Computed values

## orthorhombic palladium diselenide, neutral Se vacancy, periodic cell with 24 atoms
optB88-vdW results
density of states within about 0.4 eV of the Fermi level: 0.622 states/eV per atom

## NbWO₄ (space group P6̄m2, hexagonal), neutral Nb-on-W antisite defect, periodic cell with 24 atoms
PBE+D3(BJ) results
remark: doubtful
density of states within about 0.4 eV of the Fermi level: 0.359 states/eV per atom

## barium iron tantalate (space group P4/mmm, tetragonal)
MS2 results
remark: not the ground state
density of states within about 0.4 eV of the Fermi level: 0.155 states/eV per atom
spin polarisation near the Fermi level: -59.74 %
largest spin moment on one atom: 3.825 μB

## tungsten silicide (space group Fmmm, orthorhombic)
AM05 results
density of states within about 0.4 eV of the Fermi level: 0.135 states/eV per atom

## CaMg4Y (space group F-43m)
optB86b-vdW results
density of states within about 0.4 eV of the Fermi level: 0.806 states/eV per atom

## Ga₃AsSb₂ (space group P3m1, trigonal), neutral H interstitial, periodic cell with 24 atoms
LDA results
density of states within about 0.4 eV of the Fermi level: 0.122 states/eV per atom

## Ti3AlO6 (space group R3)
vdW-DF2 results
density of states within about 0.4 eV of the Fermi level: 0.577 states/eV per atom

## PdNiSi2 (space group Pmn21), In substituting for Si (site 2 of 2), 1 in 16
PBE results
density of states within about 0.4 eV of the Fermi level: 0.295 states/eV per atom

## VMoS4 (space group P-1)
LDA results
density of states within about 0.4 eV of the Fermi level: 0.542 states/eV per atom

## MoTiN (space group I4₁md, tetragonal), Bi substituting for Mo, 25% Bi substitution
LDA results
density of states within about 0.4 eV of the Fermi level: 0.680 states/eV per atom

## VW2Si4Ge2 (space group Cm)
r2SCAN results
density of states within about 0.4 eV of the Fermi level: 0.279 states/eV per atom
energy of mixing from VW2Si6 and VW2Ge6 in the C2/m structure: 28.26 meV/atom

## tantalum digermanide (space group P3₂12, trigonal), neutral H interstitial, periodic cell with 27 atoms
PBEsol results
density of states within about 0.4 eV of the Fermi level: 0.312 states/eV per atom

## VTiO₄ (space group Cmmm, orthorhombic), neutral O self-interstitial, periodic cell with 24 atoms
LDA results
density of states within about 0.4 eV of the Fermi level: 0.253 states/eV per atom
spin polarisation near the Fermi level: 54.38 %
net spin moment of the cell: 2 μB
largest spin moment on one atom: 0.486 μB

## B2 YRh (space group Pm-3m), neutral Rh-on-Y antisite, 32-atom cell
PBEsol results
density of states within about 0.4 eV of the Fermi level: 0.521 states/eV per atom

## Pd2Si (space group P-62m), Ge substituting for Si (site 1 of 2), 16.7% Ge
r2SCAN results
density of states within about 0.4 eV of the Fermi level: 0.219 states/eV per atom

## millerite (nickel sulphide) (space group R3m, rhombohedral), Cu substituting for Ni, 6.67% Cu substitution
r2SCAN results
density of states within about 0.4 eV of the Fermi level: 0.508 states/eV per atom

## Si₇C (space group Amm2, orthorhombic), Sb substituting for Si (site 5 of 5), 1 out of 28
GFN1-xTB (tight binding) results
density of states within about 0.4 eV of the Fermi level: 0.202 states/eV per atom

## GaIn₃As₂Sb₂ (space group Pm, monoclinic)
r2SCAN results
density of states within about 0.4 eV of the Fermi level: 0.369 states/eV per atom

## SnTiS₂Te₂ (space group P3m1, trigonal)
PBE results
density of states within about 0.4 eV of the Fermi level: 0.422 states/eV per atom

## Ti₃ZrSi₄ (space group Pm, monoclinic), neutral Zr-on-Ti antisite defect (site 2 of 3), periodic cell with 32 atoms
r2SCAN results
remark: doubtful: the average over energy may be far from the value at the Fermi level itself, and can even change the other way
density of states within about 0.4 eV of the Fermi level: 0.355 states/eV per atom

## ditantalum silicide (space group I4/mcm, tetragonal)
PBE results
density of states within about 0.4 eV of the Fermi level: 0.577 states/eV per atom

## V6GeSi (space group Pm-3), neutral Si vacancy, 32-atom cell
PBE results
density of states within about 0.4 eV of the Fermi level: 1.250 states/eV per atom

## CuNi (space group P6̄m2, hexagonal)
PBEsol results
remark: doubtful
density of states within about 0.4 eV of the Fermi level: 1.086 states/eV per atom

## Pt₃Pa (space group P6₃/mmc, hexagonal), Hf substituting for Pa, 1 out of 6
r²SCAN+D3(BJ)-ATM results
density of states within about 0.4 eV of the Fermi level: 0.455 states/eV per atom